Calculated properties

an O vacancy with added F near the interface of amorphous SiO2 on amorphous InGaZnO4, 3.3 Å into the amorphous InGaZnO4 from interface 1 by HSE06 (remark: one site in one model) → total spin magnetic moment (q = +1) 0.00 μ_B, minimum bond length at the F atom (F–Ga bond), charge state +1 2.014 Å, Q(F) from IAO analysis, charge state +1 -0.56 e
an O vacancy near the interface of amorphous Al2O3 on amorphous InGaZnO4, 1.5 Å into the amorphous InGaZnO4 from interface 1, at a site bonded to 1 Ga + 2 In by HSE06 (remark: one site in one model; the carrier is trapped on other atoms nearby) → total spin magnetic moment (q = 0) 0.00 μ_B, shortest distance between neighboring atoms across the vacancy, Ga-In, charge state 0 3.98 Å
a-SiOₓ with x = 1.5 and one extra K atom, q = +1, mean over supercells by r²SCAN (remark: the glass is a bond-switching model) → N↑ − N↓ at the saddle point of migration 0 μ_B, K nearest-neighbor distance at the top of the migration barrier 2.45 Å, E_strain of the glass (transition state of migration) 0.69 eV
Al_W in free-standing monolayer 2H-WSe₂ by HSE06 (remark: such sites, shapes and spins missed their lab check) → spin magnetic moment per supercell, charge state -2 1 μ_B, Al–Se bond length to the nearest neighbor (q = -2) 2.48 Å, Bader charge of Al for the defect in charge state -2 2.27 e
V_O + H + F complex near the a-HfO₂/a-In₂O₃ interface, z = 0.6 Å into amorphous In₂O₃, with z = 0 at interface 1 by HSE06 (remark: one site in one model) → total spin magnetic moment (q = 0) 0.00 μ_B
interstitial C near the interfaces of SiO₂ on 4H-SiC(0001) and (000-1), 0.7 Å into the 4H-SiC from interface 2, the C face, (000-1), of 4H-SiC against SiO2, bonded to 1 C + 3 Si at charge +2, bonded to 1 C + 1 H + 2 Si at charge -2 by HSE06 (remark: one site in one model) → total spin magnetic moment (q = +1) 1 μ_B, length of the shortest bond formed by the C atom, with C, in the +1 charge state 1.454 Å, Q(C) from IAO analysis, charge state +1 -0.76 e, maximum on-site spin moment from Hirshfeld partitioning, on C, charge state +1 0.52 μ_B
vacant O site near the interface of the HfO₂/SiO₂ stack on the (001) face of Si, a-SiO₂ on the top Si(001) face, 0.1 Å into the SiO₂ from interface 1, site coordination 2 Si by HSE06 (remark: one site in one model) → total spin magnetic moment (q = -2) 0.00 μ_B, d(Si–Si), shortest across the vacancy in the -2 charge state 3.98 Å
interstitial H near the interface of SiO2 on Si(001) under 1.5% biaxial tension, Δz = 8.2 Å into Si from interface 1, 2 Si bonded in the +1 state, 1 Si in the -1 state by HSE06 (remark: one site in one model) → total spin magnetic moment (q = 0) 1 μ_B, minimum bond length at the H atom (H–Si bond), charge state 0 1.62 Å, Q(H) from IAO analysis, charge state 0 -0.11 e, maximum on-site spin moment from Hirshfeld partitioning, on Si, charge state 0 0.18 μ_B
Si dangling bond (backed by two N and one O) with added Br near the interface of SiO2 on Si3N4, z = 0.7 Å into amorphous Si₃N₄, with z = 0 at interface 2 by HSE06 (remark: one site in one model) → total spin magnetic moment (q = 0) 0.00 μ_B, minimum bond length at the Br atom (Br–Si bond), charge state 0 2.194 Å, Q(Br) from IAO analysis, charge state 0 -0.18 e
N on Te's site beside a vacancy of Te across the layer in free-standing monolayer 2H-MoTe2 by HSE06 (remark: may be a broken-symmetry spin state; such sites, shapes and spins missed their lab check) → spin magnetic moment per supercell, charge state -2 3 μ_B
near-interfacial V_O defect containing 2 added H atoms, a-Al₂O₃ on a-In₃GaZn₂O₈, z = 6.7 Å into amorphous In₃GaZn₂O₈, with z = 0 at interface 2 by HSE06 (remark: one site in one model; the passivant doesn't stay bonded at the defect; the defect moves or rebonds away from this site) → total spin magnetic moment (q = +4) 0.00 μ_B
Nb_Mo in free-standing monolayer 2H-MoS₂ by HSE06 (remark: the spin is unsure; such sites, shapes and spins missed their lab check) → spin magnetic moment per supercell, charge state +1 2 μ_B